DFT results

CaB6 (calcium hexaboride) in #221, neutral Ca vacancy, supercell size: 56 atoms, chemical potential limit: B-rich / SevenNet-0 (machine-learned potential) / defect formation energy: 0.45 eV
CdTiO3 (cadmium titanate) in #74, neutral Ti vacancy, 40 atoms/cell / GGA-PBEsol / mean outward shift of the defect site's first shell of neighbours: 0.126 Å / largest shift of a host atom: 0.415 Å